Relaxed structures from a DFT study of Zr on Al's site in InAl3As4 (P-43m)

They can include metastable forms and reference structures, such as a clean host or a free molecule. Learned potentials proposed many of the starting structures, and made any amorphous part.

A periodic cell (Al17As24In6Zr, charge -2, net moment 1 μB), relaxed in HSE06:
48
Lattice="-5.7807 -5.7807 5.7807 -5.7807 5.7807 5.7807 -5.7807 0 -11.5614" pbc="T T T"
As -7.285 -1.47 -10.04
As -10.095 -1.511 -7.21
As -7.428 1.421 -7.174
In -5.764 -0.016 -5.78
In -11.535 -5.733 -5.732
Al -8.63 -2.842 -5.724
Al -8.696 2.903 -5.701
As -9.967 -4.26 -4.253
As -7.233 -1.476 -4.221
As -10.097 1.493 -4.218
Al -2.885 0.008 -2.88
Al -8.568 0.081 -2.853
Al -11.555 2.93 -2.858
Al -14.453 0.08 -2.845
Zr -11.612 -2.722 -2.731
As -7.213 -4.258 -1.49
As -15.836 -1.469 -1.468
As -4.278 -1.491 -1.499
As -13.077 1.63 -1.492
As -7.227 1.598 -1.469
As -10.016 4.301 -1.496
As -9.718 -1.407 -1.376
In -12.177 -0.703 -0.711
In -5.8 0.003 0.008
Al -8.529 -2.879 0.075
Al -8.744 2.842 0.075
As -10.241 1.349 1.311
As -10.025 -4.263 1.493
As -4.294 1.511 1.526
As -7.294 4.281 1.508
As -13.072 -1.525 1.598
As -7.257 -1.449 1.603
Al -8.75 0.129 2.815
Al -11.461 2.833 2.828
Al -11.514 -2.858 2.887
Al -5.792 -2.869 2.943
Al -14.399 0.026 2.914
Al -2.942 -0.038 2.936
Al -5.786 2.931 2.92
As -10.032 -1.461 4.236
As -7.296 -4.272 4.305
As -7.315 1.546 4.276
Al -8.729 -2.873 5.749
In -11.541 -0.009 5.786
In -5.825 0.033 5.8
Al -8.683 2.922 5.806
As -7.459 -1.406 7.206
As -10.1 1.548 7.305

A periodic cell (Al17As24In6Zr, net moment 1 μB), relaxed in HSE06:
48
Lattice="-5.7807 -5.7807 5.7807 -5.7807 5.7807 5.7807 -5.7807 0 -11.5614" pbc="T T T"
As -10.088 -1.548 -7.25
As -7.426 1.423 -7.219
Al -8.615 -2.901 -5.805
In -5.76 -0.003 -5.794
Al -8.73 2.879 -5.75
As -9.926 -4.35 -4.334
As -7.261 -1.501 -4.282
As -10.081 1.492 -4.249
Zr -11.568 -2.88 -2.884
Al -2.89 -0.009 -2.891
Al -8.6 0.052 -2.895
Al -11.563 2.895 -2.89
As -7.266 -4.286 -1.509
As -4.274 -1.51 -1.506
As -9.895 -1.435 -1.45
As -13.046 1.496 -1.53
As -7.238 1.544 -1.511
As -10.04 4.277 -1.522
Al -8.604 -2.891 0.031
In -11.546 -0.004 -0.017
In -5.783 -0.008 -0.006
In -0.017 -0.001 0.009
Al -8.663 2.894 -0.011
As -10.028 -4.283 1.485
As -13.033 -1.544 1.468
As -7.268 -1.49 1.536
As -1.518 -1.501 1.52
As -10.051 1.511 1.494
As -4.295 1.494 1.51
As -7.285 4.274 1.502
Al -11.528 -2.892 2.857
Al -5.814 -2.894 2.922
Al -14.384 -0.047 2.873
Al -8.67 0.015 2.888
Al -2.959 -0.05 2.906
Al -11.552 2.887 2.887
Al -5.793 2.887 2.891
As -10.069 -1.493 4.242
As -7.314 -4.283 4.294
As -7.293 1.512 4.286
As -4.299 4.277 4.28
Al -8.736 -2.892 5.752
In -11.555 -0.008 5.78
In -5.795 -0.005 5.79
Al -8.678 2.895 5.793
As -7.445 -1.431 7.227
As -10.103 1.542 7.289
Al -8.742 0.051 8.675

A periodic cell (Al17As24In6Zr, charge -3, net moment 2 μB), relaxed in HSE06:
48
Lattice="-5.7807 -5.7807 5.7807 -5.7807 5.7807 5.7807 -5.7807 0 -11.5614" pbc="T T T"
As -7.298 -1.467 -10.028
Al -8.73 -0.021 -8.596
As -10.103 -1.507 -7.195
As -7.402 1.482 -7.243
In -5.832 -0.001 -5.81
In -11.546 -5.747 -5.742
Al -8.631 -2.843 -5.729
Al -8.702 2.87 -5.718
As -9.927 -4.309 -4.285
As -7.234 -1.495 -4.206
As -10.107 1.478 -4.224
Al -2.889 0.016 -2.885
Al -14.442 0.068 -2.869
Al -8.583 0.069 -2.855
Al -11.553 2.923 -2.864
Zr -11.463 -2.717 -2.729
As -7.219 -4.262 -1.491
As -15.825 -1.475 -1.478
As -4.283 -1.472 -1.487
As -13.081 1.634 -1.501
As -7.232 1.609 -1.485
As -10.031 4.298 -1.481
As -9.693 -1.302 -1.263
In -12.224 -0.74 -0.754
In -5.824 0.017 0.017
Al -8.543 -2.886 0.073
Al -8.746 2.844 0.078
As -10.248 1.361 1.317
As -10.04 -4.279 1.48
As -4.293 1.515 1.525
As -7.289 4.288 1.504
As -13.082 -1.543 1.59
As -7.259 -1.462 1.615
Al -8.745 0.147 2.807
Al -11.455 2.836 2.843
Al -11.51 -2.858 2.875
Al -14.399 -0.005 2.922
Al -5.778 2.936 2.912
Al -5.784 -2.868 2.953
As -10.024 -1.452 4.215
As -7.309 -4.26 4.307
As -7.302 1.558 4.265
Al -8.732 -2.843 5.763
In -11.534 -0.006 5.78
In -5.88 0.001 5.831
Al -8.675 2.928 5.799
As -7.431 -1.476 7.269
As -10.093 1.558 7.299

A periodic cell (Al17As24In6Zr, charge -2, net moment 3 μB), relaxed in HSE06:
48
Lattice="-5.7807 -5.7807 5.7807 -5.7807 5.7807 5.7807 -5.7807 0 -11.5614" pbc="T T T"
As -7.295 -1.487 -10.025
As -10.077 -1.561 -7.23
As -7.434 1.437 -7.236
Al -8.603 -2.939 -5.787
In -5.794 0.022 -5.818
Al -8.745 2.839 -5.772
In -11.547 -5.757 -5.745
As -9.918 -4.336 -4.318
As -7.254 -1.511 -4.274
As -10.086 1.477 -4.242
Zr -11.564 -2.867 -2.883
Al -5.776 -2.89 -2.883
Al -8.604 0.036 -2.879
Al -2.891 -0.007 -2.89
Al -11.565 2.875 -2.89
As -7.265 -4.29 -1.502
As -4.274 -1.504 -1.499
As -13.044 1.479 -1.538
As -7.244 1.559 -1.513
As -10.05 4.291 -1.537
As -9.877 -1.449 -1.443
Al -8.603 -2.88 0.031
In -11.52 -0.025 -0.032
In -5.801 -0.013 -0.004
Al -8.68 2.914 -0.023
As -13.049 -1.558 1.446
As -10.03 -4.286 1.482
As -10.059 1.528 1.495
As -4.299 1.494 1.501
As -7.289 4.278 1.498
As -7.27 -1.49 1.562
Al -11.54 -2.885 2.836
Al -5.809 -2.885 2.944
Al -14.38 -0.037 2.854
Al -8.671 0.033 2.891
Al -2.967 -0.036 2.928
Al -5.79 2.891 2.884
As -10.075 -1.492 4.217
As -7.316 -4.286 4.3
As -7.286 1.529 4.287
As -4.309 4.27 4.274
Al -8.739 -2.877 5.751
In -11.54 -0.013 5.78
In -5.823 -0.028 5.808
Al -8.664 2.915 5.805
As -7.462 -1.45 7.225
As -10.102 1.56 7.294
Al -8.74 0.036 8.656

A periodic cell (Al17As24In6Zr, charge +1), relaxed in DD-RSH-CAM with forces of up to 0.15 eV/Å left:
48
Lattice="-5.7807 -5.7807 5.7807 -5.7807 5.7807 5.7807 -5.7807 0 -11.5614" pbc="T T T"
As -7.379 1.445 -7.238
Al -8.629 -2.874 -5.809
In -5.742 -0.02 -5.769
Al -8.717 2.905 -5.748
As -9.976 -4.327 -4.315
As -7.275 -1.508 -4.271
As -10.072 1.504 -4.262
Zr -11.569 -2.873 -2.882
Al -2.891 -0.011 -2.891
Al -8.614 0.051 -2.912
Al -11.564 2.897 -2.891
As -7.273 -4.278 -1.51
As -9.943 -1.451 -1.458
As -4.27 -1.509 -1.504
As -13.057 1.507 -1.519
As -7.257 1.524 -1.504
As -10.047 4.266 -1.515
Al -8.615 -2.913 0.038
In -11.571 0.017 0.011
In -5.779 -0.011 -0.005
In -0.037 -0.017 -0.016
Al -8.663 2.888 -0.004
As -10.041 -4.277 1.505
As -13.049 -1.527 1.493
As -7.278 -1.494 1.525
As -1.515 -1.511 1.512
As -10.047 1.509 1.502
As -4.29 1.502 1.51
As -7.29 4.274 1.501
Al -11.545 -2.894 2.879
Al -5.803 -2.894 2.901
Al -14.405 -0.038 2.908
Al -8.672 0.004 2.891
Al -2.943 -0.041 2.872
Al -11.546 2.888 2.894
Al -5.8 2.888 2.886
As -7.305 -4.276 4.277
As -10.066 -1.497 4.253
As -4.296 -1.532 4.289
As -7.298 1.511 4.279
As -4.289 4.269 4.272
Al -8.73 -2.911 5.744
In -11.561 -0.01 5.781
In -5.773 0.016 5.764
Al -8.682 2.888 5.788
As -7.398 -1.449 7.237
As -10.087 1.524 7.288
Al -8.731 0.048 8.692

A periodic cell (Al17As24In6Zr, charge -1, net moment 2 μB), relaxed in DD-RSH-CAM with forces of up to 0.10 eV/Å left:
48
Lattice="-5.7807 -5.7807 5.7807 -5.7807 5.7807 5.7807 -5.7807 0 -11.5614" pbc="T T T"
As -7.288 -1.492 -10.042
As -10.084 -1.554 -7.245
As -7.43 1.417 -7.206
Al -8.62 -2.922 -5.788
In -5.791 -0.013 -5.789
Al -8.729 2.866 -5.757
As -9.941 -4.33 -4.314
As -7.272 -1.521 -4.256
As -10.08 1.495 -4.24
Zr -11.609 -2.875 -2.886
Al -5.777 -2.892 -2.873
Al -8.622 0.031 -2.876
Al -2.891 -0.002 -2.891
Al -11.567 2.891 -2.888
As -7.279 -4.288 -1.505
As -9.915 -1.459 -1.456
As -4.272 -1.503 -1.496
As -13.044 1.495 -1.527
As -7.249 1.55 -1.515
As -10.044 4.283 -1.526
Al -8.614 -2.875 0.026
In -17.31 0 0.015
In -11.522 -0.016 -0.024
In -5.79 0.002 -0.001
Al -8.671 2.904 -0.012
As -10.031 -4.287 1.479
As -13.039 -1.546 1.463
As -7.273 -1.489 1.549
As -10.063 1.53 1.502
As -4.283 1.491 1.507
As -7.282 4.287 1.492
Al -11.536 -2.892 2.844
Al -5.817 -2.892 2.934
Al -2.947 -0.05 2.924
Al -14.395 -0.038 2.853
Al -8.673 0.033 2.887
Al -5.79 2.888 2.871
As -10.068 -1.498 4.225
As -7.307 -4.295 4.299
As -7.285 1.529 4.277
As -4.293 4.257 4.255
Al -8.727 -2.884 5.745
In -11.54 0.002 5.773
In -5.804 -0.005 5.793
Al -8.667 2.902 5.798
As -7.451 -1.425 7.204
As -10.097 1.551 7.301
Al -8.722 0.042 8.665

A periodic cell (Al17As24In6Zr, charge -2, net moment 1 μB), relaxed in DD-RSH-CAM:
48
Lattice="-5.7807 -5.7807 5.7807 -5.7807 5.7807 5.7807 -5.7807 0 -11.5614" pbc="T T T"
As -7.288 -1.471 -10.039
As -10.093 -1.512 -7.212
As -7.429 1.428 -7.178
In -5.765 -0.015 -5.783
In -11.536 -5.731 -5.731
Al -8.628 -2.838 -5.723
Al -8.696 2.906 -5.7
As -9.962 -4.256 -4.251
As -7.234 -1.476 -4.217
As -10.096 1.494 -4.218
Al -2.885 0.007 -2.88
Al -8.568 0.083 -2.853
Al -11.553 2.932 -2.86
Al -14.452 0.082 -2.843
Zr -11.608 -2.726 -2.735
As -7.214 -4.255 -1.491
As -15.832 -1.469 -1.469
As -4.277 -1.495 -1.503
As -13.076 1.636 -1.493
As -7.229 1.601 -1.471
As -10.013 4.3 -1.499
As -9.717 -1.411 -1.379
In -12.168 -0.692 -0.7
In -5.801 0.001 0.006
Al -8.528 -2.88 0.078
Al -8.747 2.84 0.074
As -10.25 1.341 1.301
As -10.023 -4.263 1.494
As -4.294 1.511 1.528
As -7.298 4.276 1.509
As -13.072 -1.527 1.602
As -7.259 -1.45 1.607
Al -8.754 0.13 2.812
Al -11.461 2.83 2.825
Al -11.511 -2.859 2.889
Al -5.792 -2.869 2.943
Al -14.397 0.027 2.916
Al -2.942 -0.038 2.936
Al -5.786 2.931 2.921
As -10.028 -1.462 4.235
As -7.298 -4.271 4.303
As -7.319 1.547 4.273
Al -8.729 -2.874 5.75
In -11.542 -0.011 5.786
In -5.826 0.031 5.801
Al -8.684 2.921 5.806
As -7.461 -1.411 7.214
As -10.099 1.549 7.307

A periodic cell (Al17As24In6Zr, net moment 1 μB), relaxed in DD-RSH-CAM:
48
Lattice="-5.7807 -5.7807 5.7807 -5.7807 5.7807 5.7807 -5.7807 0 -11.5614" pbc="T T T"
As -10.088 -1.546 -7.252
As -7.418 1.426 -7.221
Al -8.62 -2.899 -5.803
In -5.756 -0.002 -5.794
Al -8.725 2.879 -5.753
As -9.933 -4.346 -4.331
As -7.26 -1.499 -4.284
As -10.078 1.496 -4.249
Zr -11.567 -2.881 -2.881
Al -8.602 0.049 -2.896
Al -2.889 -0.01 -2.892
Al -11.565 2.894 -2.891
As -7.262 -4.286 -1.51
As -4.272 -1.511 -1.507
As -9.901 -1.438 -1.452
As -13.051 1.499 -1.53
As -7.24 1.542 -1.512
As -10.04 4.276 -1.525
Al -8.605 -2.892 0.027
In -11.549 -0.006 -0.019
In -5.784 -0.009 -0.007
In -0.02 0.001 0.009
Al -8.663 2.895 -0.013
As -10.026 -4.281 1.487
As -13.037 -1.541 1.471
As -7.271 -1.491 1.535
As -1.52 -1.501 1.52
As -10.049 1.509 1.491
As -4.297 1.493 1.51
As -7.284 4.273 1.502
Al -11.53 -2.892 2.857
Al -5.815 -2.893 2.92
Al -14.388 -0.042 2.874
Al -8.671 0.014 2.889
Al -2.957 -0.047 2.907
Al -11.549 2.887 2.884
Al -5.792 2.888 2.894
As -10.068 -1.496 4.242
As -7.316 -4.281 4.293
As -7.292 1.51 4.287
As -4.298 4.279 4.283
Al -8.736 -2.891 5.755
In -11.553 -0.009 5.78
In -5.792 -0.005 5.793
Al -8.678 2.894 5.793
As -7.437 -1.437 7.231
As -10.102 1.541 7.292
Al -8.739 0.047 8.673

A periodic cell (Al17As24In6Zr, charge -3, net moment 2 μB), relaxed in DD-RSH-CAM:
48
Lattice="-5.7807 -5.7807 5.7807 -5.7807 5.7807 5.7807 -5.7807 0 -11.5614" pbc="T T T"
As -7.299 -1.467 -10.026
Al -8.731 -0.02 -8.595
As -10.101 -1.508 -7.195
As -7.403 1.491 -7.246
In -5.833 0.002 -5.813
In -11.547 -5.745 -5.741
Al -8.628 -2.84 -5.727
Al -8.703 2.872 -5.714
As -9.922 -4.307 -4.285
As -7.232 -1.493 -4.204
As -10.107 1.476 -4.223
Al -2.889 0.015 -2.885
Al -14.443 0.072 -2.868
Al -8.582 0.07 -2.854
Al -11.55 2.925 -2.866
Zr -11.46 -2.725 -2.735
As -7.218 -4.259 -1.492
As -15.821 -1.473 -1.478
As -4.284 -1.474 -1.49
As -13.078 1.638 -1.5
As -7.233 1.613 -1.485
As -10.029 4.297 -1.481
As -9.696 -1.304 -1.264
In -12.221 -0.732 -0.745
In -5.826 0.017 0.016
Al -8.543 -2.887 0.075
Al -8.75 2.839 0.08
As -10.26 1.35 1.304
As -10.04 -4.281 1.479
As -4.293 1.515 1.525
As -7.291 4.285 1.504
As -13.081 -1.543 1.594
As -7.261 -1.462 1.617
Al -8.748 0.15 2.802
Al -11.452 2.832 2.839
Al -11.506 -2.859 2.877
Al -14.397 -0.004 2.925
Al -5.777 2.936 2.914
Al -5.784 -2.868 2.953
As -10.02 -1.451 4.213
As -7.31 -4.26 4.307
As -7.303 1.556 4.265
Al -8.733 -2.845 5.763
In -11.534 -0.008 5.779
In -5.88 -0.002 5.833
Al -8.675 2.928 5.797
As -7.433 -1.481 7.277
As -10.094 1.559 7.298

A periodic cell (Al17As24In6Zr, charge -2, net moment 3 μB), relaxed in DD-RSH-CAM:
48
Lattice="-5.7807 -5.7807 5.7807 -5.7807 5.7807 5.7807 -5.7807 0 -11.5614" pbc="T T T"
As -7.295 -1.487 -10.024
As -10.076 -1.563 -7.229
As -7.436 1.441 -7.239
Al -8.601 -2.938 -5.788
In -5.793 0.024 -5.82
Al -8.747 2.841 -5.772
In -11.548 -5.754 -5.742
As -9.915 -4.333 -4.315
As -7.253 -1.51 -4.275
As -10.086 1.476 -4.24
Zr -11.564 -2.867 -2.883
Al -5.775 -2.89 -2.883
Al -8.603 0.037 -2.88
Al -2.892 -0.008 -2.89
Al -11.565 2.875 -2.89
As -7.265 -4.289 -1.502
As -4.273 -1.505 -1.5
As -13.045 1.478 -1.539
As -7.244 1.561 -1.514
As -10.05 4.29 -1.538
As -9.875 -1.452 -1.446
Al -8.602 -2.881 0.032
In -11.521 -0.027 -0.033
In -5.802 -0.013 -0.004
Al -8.68 2.915 -0.023
As -13.05 -1.56 1.446
As -10.029 -4.285 1.481
As -10.059 1.528 1.494
As -4.299 1.494 1.501
As -7.289 4.278 1.499
As -7.271 -1.49 1.563
Al -11.539 -2.885 2.836
Al -5.81 -2.885 2.944
Al -14.379 -0.038 2.855
Al -8.671 0.035 2.891
Al -2.968 -0.038 2.927
Al -5.79 2.892 2.884
As -10.074 -1.493 4.215
As -7.317 -4.286 4.3
As -7.285 1.528 4.288
As -4.31 4.27 4.276
Al -8.741 -2.878 5.749
In -11.539 -0.013 5.781
In -5.822 -0.03 5.81
Al -8.664 2.915 5.805
As -7.465 -1.454 7.228
As -10.102 1.562 7.294
Al -8.742 0.036 8.657
